DFT results

* the gas-phase reaction SeEt2 + H2O → SeEt(OH) + C2H6: transition-state theory on ωB97M(2)//PBE0-D3(BJ) (remark: not checked against measurements; the barrier from the reactants' complex may be much higher) log10 of the reaction frequency per molecule (s⁻¹) in 100 Pa of co-reactant at 200 °C -37.0, log10 of the reaction frequency per molecule (s⁻¹) in 100 Pa of co-reactant at 300 °C -29.9, log10 of the reaction frequency per molecule (s⁻¹) in 100 Pa of co-reactant at 400 °C -25.0
* bare, unpassivated (100) TiN, surface Ti atom (bonded to 5 N, and to O of the adsorbate; 0.1 Å below the adsorbate-free surface's top heavy atom) beside intact adsorbed SiMe3(OMe), at a coverage of 0.86/nm²: r2SCAN+rVV10 shortest Ti–N bond length 2.06 Å, max. Ti-N bond distance 2.13 Å, distance from surface Ti to the bonded O atom of the adsorbate 2.38 Å
* pristine InP(110) after adsorption of 8.2 HCl/nm², 1.47 nm² slab cell: HSE06//r2SCAN+rVV10 (remark: a rebuilt layer, which a real surface needn't reach; r2SCAN+rVV10 missed its lab check on level shifts) E_HOMO of the slab's top half (vs. vacuum level) -6.88 eV, conduction band minimum of the slab's upper half relative to vacuum -4.62 eV
* gas-phase dissociative electron attachment e⁻ + TaMeCl2 → TaMeCl⁻ + Cl: ωB97M-V//ωB97X-D3(BJ) (remark: not checked against measurements; a ground state's spin is unsure) minimum energy thermochemically required for the reaction at 0 K 3.83 eV
* clean Mo(110), C atom (in CO; bonded to O, and to 3 Mo of the surface) of the adsorbed product of the step CoCp(CO)2 → Co(C5H5)(CO)* + CO*, at a coverage of 0.89/nm²: r2SCAN ΔSCF on r2SCAN+rVV10 geometries (remark: its lab check passed, but had no case like this; the product may have lower forms) C 1s binding energy (referenced to the Fermi level, calibrated to one measured line) 284.49 eV
* wurtzite gallium nitride, As_N-V_Ga associate, net magnetization 1 μB (q = -2), 0 μB (q = -3): DD-r2SCAN (remark: such barriers missed their lab check, and real ones can be far lower) classical barrier for electron capture at charge state -2 (configuration-coordinate diagram) 0.00 eV, activation barrier for capture of an electron at charge -2, Marcus model 0.00 eV
* Ru(s) formation from Ru(PF3)5(g) and 15 CH3CH(CH3)OH(g) with 15 CH3C(CH3)O(g), 5 PH3(g) and 15 HF(g) as by-products: ωB97M-V with measured sublimation enthalpies (remark: this method missed its lab check) reaction enthalpy at 298 K 18.78 eV
* polar Pca2₁ phase of Hf0.5Zr0.5O2 with 6.25 cat.% Gd and compensating vacancies on 1.56% of O sites, (001) layer biaxially strained by +2%, one Hf15Zr15Gd2O63 quasirandom cell, no configurational averaging: LDA (remark: not checked against measurements) lattice parameter a 5.317 Å, b-axis length 5.115 Å, c 4.979 Å
* wurtzite zinc oxide, Al_Zn-V_Zn associate, charge 0, spin 1/2, about C1 symmetry, nucleus: Zn with 4 O at 1.93 to 2.01 Å, 2.01 Å from the atom with the most spin: DD-PBE0 on HSE06 geometries ⁶⁷Zn quadrupolar coupling constant CQ 17.2 MHz, spin density integrated over the atom's Voronoi cell 0.008 electrons
* bare Ru(0001) versus amorphous Si3N4 with 4.3 NH2 and 4.3 NH per nm², initial uptake of tetrakis(dimethylamido)titanium after the inhibitor acetic acid (100 Pa; a layer with a one-molecule gap in each cell wherever it stays), precursor at 10 Pa: transition-state theory on optB88-vdW//r2SCAN+rVV10 (no better than guessing on published processes) (remark: r2SCAN+rVV10 missed its lab check on sticking probabilities; first steps on ideal surfaces, not a film's selectivity; one patch of a glass that a learned potential made; the slab has a lower form; this approach missed its lab check on selectivity; uptake on Ru(0001) is rough; uptake on Si3N4 is rough) log10 of the uptake rate ratio of Ru(0001) to Si3N4 at 150 °C -10.7, log10 of the uptake rate ratio of Ru(0001) to Si3N4 at 250 °C -9.2, log10 of the uptake rate ratio of Ru(0001) to Si3N4 at 350 °C -8.2
* bare Cu(111), reaction HfI4 → HfI3* + I* at a full inhibitor layer of butanethiol (bound by BuSH → C4H9S* + ½ H2; 6.1 per nm²), less one molecule per cell,, 1.48 nm² cell: r2SCAN+rVV10 (remark: includes a rearrangement of the surface; the inhibitors move aside, over an unknown barrier) Bader partial charge on the reacting Cu atom in the transition-state structure 0.08 e, Bader partial charge on the reacting Hf atom in the transition-state structure 1.97 e, Bader partial charge on the reacting I atom in the transition-state structure -0.33 e
* gas-phase EI fragmentation TeO2Cl + e⁻ → [TeO2]⁺ + Cl + 2e⁻: r2SCAN-D4//ωB97X-D3(BJ) (remark: not checked against measurements) minimum energy thermochemically required for the reaction at 0 K 12.05 eV
* the reaction cyclo[CH(Si)CHCHCHCH]* → (Cp)* + Si* on Ni-terminated δ-Ni2Si(100) (axes b < a < c): harmonic transition-state theory on RPBE//rev-vdW-DF2 200 °C forward rate constant, log10(k/s⁻¹) 7.1, 300 °C forward rate constant, log10(k/s⁻¹) 8.3, 400 °C forward rate constant, log10(k/s⁻¹) 9.1
* N_O in amorphous In-Ga-Zn-O (In:Ga:Zn = 1:1:2), O site, defect-free cell: d(O–In) = 2.04, 2.17 Å, d(O–Zn) = 2.07, 2.10 Å: DD-PBE0 (remark: a learned potential made the glass; not checked against measurements, and a related check on crystals missed; a single hole may be bound too weakly; one site in one model) trap depth Ec − Et (+1/0) 1.07 eV, trap depth Ec − Et (0/-1) 1.43 eV, trap level Et − Ev (+1/0) 2.43 eV, trap level Et − Ev (0/-1) 2.07 eV
* diamond cubic silicon (space group Fd-3m), B_Si-V_Si associate, lowest-energy configuration for each charge state: HSE06 (remark: the spin is unsure) CTL (0/-1) referenced to the valence band edge, cell volume changed hydrostatically by -1.5% 0.777 eV, CTL (0/-1) referenced to the valence band edge, cell volume changed hydrostatically by +1.5% 0.747 eV, defect level (0/-1) above Ev with -2% biaxial strain in the (001) plane, in the energetically preferred orientation 0.889 eV, defect level (0/-1) above Ev with +2% biaxial strain in the (001) plane, in the energetically preferred orientation 0.648 eV, ε(0/-1) − E_VBM for the lowest-energy orientation under [110] uniaxial stress at -1% strain 0.819 eV, ε(0/-1) − E_VBM for the lowest-energy orientation under [110] uniaxial stress at +1% strain 0.752 eV
* the gas-phase dissociative ionization e⁻ + SiMe(NHMe) → SiMe + NHMe⁺ (rearranged) + 2 e⁻: r2SCAN-D4//ωB97X-D3(BJ) (remark: not checked against measurements) minimum energy thermochemically required for the reaction at 0 K 10.27 eV
* aqueous half-reaction [RuF3(OH)(H2O)2] + H⁺ + e⁻ ⇌ [RuF3(H2O)3]: PBE0-D3(BJ)/SMD//B3LYP-D4 with no outer waters (remark: the same calculation in ωB97M-V/SMD missed its lab check; the method's mean absolute error on like measurements is 0.38 V) standard reduction potential E° versus the standard hydrogen electrode 0.61 V
* amorphous MoO3 with 4.1 OH per nm² (a model of molybdenum's native oxide), reaction O-H* + Mo(NtBu)2(NMe2)2 → O-Mo(NtBu)(NHtBu)(NMe2)2* (Mo(NtBu)2(NMe2)2 = bis(tert-butylimido)bis(dimethylamido)molybdenum), 1.46 nm² cell: HSE06-D3(BJ)//r2SCAN+rVV10 (remark: r2SCAN+rVV10 missed its lab check on barriers; a lower path may exist; an electron probably moves on adsorption; one patch of a glass that a learned potential made; the adsorbed molecule is an ion) activation energy from the adsorbed state 0.52 eV
* tetragonal (P4mm) PbTiO3(001) sandwiched between SrO-terminated SrRuO3(001) electrodes under short-circuit conditions, monodomain ferroelectric of 25 cation planes with TiO2 terminations, cubic-perovskite-type SrRuO3 epitaxially strained to it, atomically sharp interfaces: spin-polarized r2SCAN+rVV10 on geometries relaxed without spin (remark: the same calculation in HSE06 missed its lab check; sensitive to spin; carriers spilled into the film in r2SCAN+rVV10, so barriers and fields reflect a pinned band edge, not the interface) n-type Schottky barrier with polarisation pointing away from the interface 1.53 eV, n-type SBH (polarization into the interface) -0.30 eV, hole Schottky barrier height with polarization pointing away from the interface 0.43 eV, hole barrier height for polarization directed toward the interface 2.26 eV
* the first transition state in the aqueous cleavage of the Si-N bond of Si(NHSiH3)3-NH2 (a cluster model of silicon nitride) by water (helped by H2SO4), 3 further explicit waters, etchant at 1 mol/L, its parts already together, associative path; at this point: Si-O forms: ωB97M-V/SMD//B3LYP-D4 WBI of the Si–N bond to the leaving group 0.50, intrinsic atomic orbital (IAO) charge on the Si center 1.72 e, intrinsic atomic orbital (IAO) charge of the departing nitrogen -0.76 e, bond order (Wiberg) of the nascent Si–O bond 0.18
* I-loss channel forming AlBr2⁻ in DEA to gaseous AlBr2I: r2SCAN-D4//ωB97X-D3(BJ) (remark: not checked against measurements) minimum energy thermochemically required for the reaction at 0 K 1.07 eV
* monoclinic hafnium oxide (space group P21/c), interstitial Ti (Ti_i) diffusion, path: the lowest for long-range travel along one line, charge +4: HSE06 (remark: not checked against measurements) diffusion energy barrier 2.31 eV
* rutile TiO2 supercell (8 formula units) with 1 Al substituting for Ti and 1 F for O, most stable configuration found, (101)-oriented film pseudomorphic on RuO2, P1 symmetry: PBEsol (remark: not checked against measurements; for one orientation of the dopants) calculated bandgap energy 2.10 eV
* OH-terminated amorphous TiO2 (4.1 OH nm⁻²), reaction C6H6N* + H* → aniline at a full inhibitor layer of aniline (bound by aniline + OH* → C6H6N* + H2O; 2.7 per nm²), in-plane cell area 1.46 nm²: transition-state theory on HSE06-D3(BJ)//r2SCAN+rVV10 (remark: r2SCAN+rVV10 missed its lab check on layers' densities and losses; one patch of a glass that a learned potential made; the loss may only thin the layer) log10(net TOF / s⁻¹) at 150 °C, without competing reactions 0.4, log10(net TOF / s⁻¹) at 250 °C, without competing reactions 3.8, log10(net TOF / s⁻¹) at 350 °C, without competing reactions 6.1, log10(net TOF / s⁻¹) at 450 °C, without competing reactions 7.7
* [Mo(OH)(H2O)5]2+ in water, octahedral, S = 3/2: ωB97M-V/SMD//B3LYP-D4 with no outer waters HOMO energy level (E_HOMO) -8.448 eV, LUMO level (possibly a diffuse orbital) 0.310 eV, implicit-solvent free energy of solvation -969.6 kJ mol⁻¹, electric dipole moment with respect to the center of mass 10.19 D
* InGaZnO4 (IGZO) (space group P2/m), N_O-V_In associate, Ga and Zn ordered in rows, charge 0, spin 1, on the In site with 6 O at a mean 2.19 Å and the O site with 1 Ga and 3 In at a mean 2.15 Å, about C1 symmetry, nucleus: O with 1 Zn at 2.02 Å and 3 In at 2.13 to 2.17 Å, 2.97 Å from the atom with the most spin: PBEsol on HSE06 geometries ¹⁷O isotropic hyperfine coupling constant -10.5 MHz, ¹⁷O dipolar hyperfine coupling T (A∥ = a_iso + 2T) -2.05 MHz, nuclear quadrupole coupling constant of ¹⁷O 0.69 MHz, spin density integrated over the atom's Voronoi cell 0.041 electrons
* Cl-loss channel forming SiCl2(O2CH)⁻ in DEA to gaseous SiCl3(O2CH): r2SCAN-D4//ωB97X-D3(BJ) (remark: not checked against measurements) minimum energy thermochemically required for the reaction at 0 K 1.83 eV
* polar Pca2₁ phase of ZrO2 with 3.12 cat.% Ca and compensating vacancies on 1.56% of O sites, (111) layer biaxially strained by -2%, one Zr31CaO63 quasirandom cell, no configurational averaging: PBEsol (remark: not checked against measurements) calculated bandgap energy (counting any defect levels) 3.53 eV
* free pair of neutral titanium and rubidium atoms, screened-to-unscreened ratio of the internuclear potential, for the lowest state found: scalar-relativistic r2SCAN (remark: not checked against measurements) φ(r = 0.25 Å) 0.185, φ(r = 0.3 Å) 0.146, φ(r = 0.35 Å) 0.118, φ(r = 0.4 Å) 0.0928, φ(r = 0.45 Å) 0.0737, φ(r = 0.5 Å) 0.0597
* the gas-phase dissociative electron attachment e⁻ + ZnMePh → ZnMe + Ph⁻: B2GP-PLYP-D3(BJ)//ωB97X-D3(BJ) (remark: not checked against measurements) minimum energy thermochemically required for the reaction at 0 K 2.52 eV
* wurtzite-type Al0.75Sc0.25N containing 8.33 at.% substitutional phosphorus on an anion basis, σ = 0, monodomain, single SQS configuration, Al36Sc12P4N44: LDA (remark: not checked against measurements) e33 piezoelectric coefficient 2.48 C m⁻², e31 piezoelectric coefficient -0.69 C m⁻², e15 piezoelectric coefficient -0.24 C m⁻², e31,f -1.93 C m⁻²
* the gas-phase reaction As(OMe)3 + NH3 → As(NH2)(OMe)2 + MeOH: transition-state theory on ωB97M(2)//PBE0-D3(BJ) (remark: not checked against measurements; the barrier from the reactants' complex may be much higher) log10 of the reaction frequency per molecule (s⁻¹) in 100 Pa of co-reactant at 200 °C -13.3, log10 of the reaction frequency per molecule (s⁻¹) in 100 Pa of co-reactant at 300 °C -10.6, log10 of the reaction frequency per molecule (s⁻¹) in 100 Pa of co-reactant at 400 °C -8.7